DFT results

1. tungsten telluride, freestanding sheet, bilayer, one layer rotated by 180°, Te directly above W: HSE06 hybrid DFT calculated VBM–CBM gap 1.49 eV
2. Mg3SbAs (P2/m, #10), superlattice period 1 + 1: PET-MAD-S 1.6 (machine-learned potential) shear modulus (VRH average) 19.05 GPa, VRH Young's modulus 50.58 GPa, Hill-averaged Poisson ratio 0.328, longitudinal sound velocity v_l (polycrystalline) 4.431 km s⁻¹, polycrystalline transverse sound velocity 2.244 km s⁻¹, elastic-constant Debye temperature T_D 260.9 K
3. Sb2SeTe2, sheet, two layers, turned 180°, Te over Se: HSE06@PBE calculated smallest direct gap 0.737 eV
4. TiAlW4 (Cmme, #67), superlattice period 2 + 2: GGA-PBE formation energy from the elements 0.00 eV per atom
5. alpha-zirconium (P63/mmc, #194): r2SCAN+SOC N(E) within ~0.4 eV of E_F 0.962 states/eV per atom
6. Sc2NbVSi4 (Pm, #6), superlattice period 2 + 2: GGA-PBE mean interatomic distance between vanadium and its 7 nearest neighbouring atoms 2.595 angstrom, mean interatomic distance between niobium and its 7 nearest neighbouring atoms 2.675 angstrom
7. Y2TaNbO8 (P2), 1 + 1 superlattice: WC (remark: doubtful: it includes the strain energy of another functional's geometry) formation energy from the elements -3.32 eV per atom
8. GaSe, sheet, two layers, parallel, Se over Se: PBE+D3(BJ) ionization potential 5.60 eV
9. ordered ZrMo0.5W0.5Ge2Si2 (Pmc21, #26), superlattice period 2 + 2: r2SCAN meta-GGA atomic volume 15.7 Å3/atom
10. VTeSe, freestanding sheet, untwisted bilayer, Se facing a hollow of the other layer: PBE+D3(BJ) magnetic moment 0.30 μB/atom
11. tungsten(IV) oxide, freestanding sheet: PBE0@PBE calculated smallest direct gap 3.340 eV
12. WVO4 (Pnc2): SCAN (remark: doubtful: it includes the strain energy of another functional's geometry) formation energy from the elements -2.39 eV per atom